DFT results

DFT-PBEsol gives the band of the symmetric Hf-Cl stretch of Cl bonded to Hf (mixed with the skeletal bend at Hf bonded to three Cl and three O; one mode per cell) at the reacting site after the step Ta-O-H* + HfCl4 → Ta-O-HfCl3* + HCl (earlier: TaCl5 binds at O-H and loses Cl as HCl, then H2O replaces the grafted group's Cl with OH, releasing HCl (four times)) on hydroxylated (101) face of α-cristobalite SiO2 with 4.9 OH nm⁻² present as single silanols (supercell cross-section 1.6 nm²) (remark: not checked against measurements; the product may have lower forms; less sure, as it couples to atoms that were held) an IR intensity per cell from the dynamic dipole normal to the surface of 2.9 km/mol. r²SCAN+rVV10 predicts that the band of the antisymmetric N-H stretch of NH2 bonded to Si (4 modes per cell) at the reacting site before the step N-H* + MoO2Cl2 → N-MoO2Cl* + HCl on Si(100)-(2×1) surface made up of H–Si–Si–NH2 dimers with all NH2 groups on one side of the row (supercell cross-section 1.2 nm²) (remark: not checked against measurements) has an IR intensity per cell from the dynamic dipole normal to the surface of 4.1 km/mol. rev-vdW-DF2 gives the band of the symmetric Ru-C stretch of CH bonded to two C and Ru (mixed with the bend of OH bonded to Hf and Ru; one mode per cell) at the reacting site after the step O-H* + Ru(EtCp)(dmpd) → O-Ru(EtCp)* + Hdmpd (dmpd = 2,4-dimethylpentadienyl) on hydroxylated monoclinic HfO2(-111), with 2.3 terminal OH and 2.3 bridging OH per nm² (1.3 nm² cell) (remark: not checked against measurements; the product may have lower forms) an IR intensity per cell from the dynamic dipole normal to the surface of 4.4 km/mol. r²SCAN+rVV10 predicts that the band of the Al-O stretch of O bonded to Al, C and Ru (one mode per cell) at the reacting site after the step AlMe2(OiPr) → AlMe(OiPr)* + Me* on bare Ru(0001) (1.0 nm² cell) (remark: not checked against measurements; the product may have lower forms) has an IR intensity per cell from the dynamic dipole normal to the surface of 3.1 km/mol. rev-vdW-DF2 predicts that the band of the antisymmetric Si-C stretch of CH3 bonded to Si (mixed with the antisymmetric Si-N stretch of N bonded to three Si; the higher in wavenumber of 2 such; one mode per cell) at the reacting site after the step N-H* + SiMe3(NMe2) → N-SiMe3* + HNMe2 on amorphous Si3N4 with 4.3 NH2/nm² and 4.3 NH/nm² (supercell cross-section 1.2 nm²) (remark: not checked against measurements; one small patch, and a learned potential made the glass; the product may have lower forms; less sure, as it couples to atoms that were held) has an IR intensity per cell from the dynamic dipole normal to the surface of 0.5 km/mol. rev-vdW-DF2 predicts that the band of the umbrella of CH3 bonded to three Mo (mixed with the antisymmetric deformation of CH3 bonded to three Mo; one mode per cell) at the reacting site after the step NMe2* → NMe* + CH3* (earlier: NMe2 is adsorbed alone) on pristine Mo(110) (supercell cross-section 1.1 nm²) (remark: not checked against measurements; the product may have lower forms) has an IR intensity per cell from the dynamic dipole normal to the surface of 14 km/mol. r²SCAN+rVV10 predicts that the band of the C-H stretch of CH3 bonded to Si (the lower in wavenumber of 2 such; one mode per cell) at the reacting site after the step SiMe3Cl → SiMe3* + Cl* on α-Al2O3(0001) surface without adsorbates (supercell cross-section 1.4 nm²) (remark: not checked against measurements; other bonds also changed, which the equation doesn't show; the product may have lower forms) has an IR intensity per cell from the dynamic dipole normal to the surface of 21 km/mol. rev-vdW-DF2 predicts that the band of the O-C stretch of CH3 bonded to O (one mode per cell) at the reacting site before the step OMe* + H* → MeOH (earlier: MeOH dissociates at a bond to H) on bare Ir(111) (1.0 nm² cell) (remark: not checked against measurements) has an IR intensity per cell from the dynamic dipole normal to the surface of 5.0 km/mol. rev-vdW-DF2 gives the band of the rock of CH2 bonded to C and N (mixed with the rock of CH3 bonded to C; one mode per cell) at the reacting site after the step Ge-H* + Hf(NEtMe)4 → Ge-NEtMe* + HfH(NEtMe)3 on H–Ge(100)(2×1) with one Ge–H bond per dimer atom (supercell cross-section 1.3 nm²) (remark: not checked against measurements; the product may have lower forms) an IR intensity per cell from the dynamic dipole normal to the surface of 1.2 km/mol. DFT-PBEsol predicts that the band of the scissor of SH2 bonded to Zn (2 modes per cell) at the reacting site after the step S-H* + HfCl4 → S-HfCl3* + HCl on cubic (zinc-blende) ZnS(110) with H2S adsorbed two-thirds molecularly and one-third dissociatively as SH and H, at one molecule per surface Zn site (supercell cross-section 1.2 nm²) (remark: not checked against measurements; the product may have lower forms) has an IR intensity per cell from the dynamic dipole normal to the surface of 1.7 km/mol. rev-vdW-DF2 gives the band of the rock of SiH2 bonded to two O (mixed with the skeletal bend at SiH2 bonded to two O; one mode per cell) at the reacting site after the step O-H* + O-SiH2(NHtBu)* → (O)2SiH2* + tBuNH2 (earlier: SiH2(NHtBu)2 binds at O-H and loses NHtBu as tBuNH2) on OH-terminated amorphous InGaZnO4 (6.9 OH nm⁻²) (supercell cross-section 1.2 nm²) (remark: not checked against measurements; one small patch, and a learned potential made the glass; the product may have lower forms) an IR intensity per cell from the dynamic dipole normal to the surface of 25 km/mol. rev-vdW-DF2 predicts that the band of the N-H stretch of hydrogen-bonded NH2 bonded to Ga (one mode per cell) at the reacting site after the step N-H* + HfCl4 → N-HfCl3* + HCl on GaN(10-10) with NH2 and H coadsorbed one per site on all first-layer Ga and N atoms respectively (supercell cross-section 1.0 nm²) (remark: not checked against measurements; the product may have lower forms) has an IR intensity per cell from the dynamic dipole normal to the surface of 0.6 km/mol. rev-vdW-DF2 gives the band of the antisymmetric N-H stretch of NH2 bonded to two Rh (2 modes per cell) at the reacting site after the step N2H4 → NH2* + NH2* (N2H4 dissociates at its N-N bond) on pristine Rh(111) (supercell cross-section 1.0 nm²) (remark: not checked against measurements; the product may have lower forms) an IR intensity per cell from the dynamic dipole normal to the surface of 0.0 km/mol.